r²SCAN on HSE06 geometries gives the vacancy-vacancy pair (VO–VO) in theta-Al2O3 (charge -1, spin 1/2, on the O site with 3 Al at a mean 1.83 Å and the O site with 3 Al at a mean 1.79 Å, about C1 symmetry, nucleus: Al with 3 O at 1.79 to 1.84 Å, 3.15 Å from the atom with the most spin) (remark: the isotropic part lacks core polarization) an isotropic ²⁷Al hyperfine coupling a of 315 MHz and an axial ²⁷Al hyperfine coupling b (A∥ = a + 2b) of 17.5 MHz.